Compound	Symmetry	Functional	Reflectance dip wavelength [nm]	Reflectance at the dip [%]
Ba2IrNSe	P4/mmm	r²SCAN+rVV10	400	21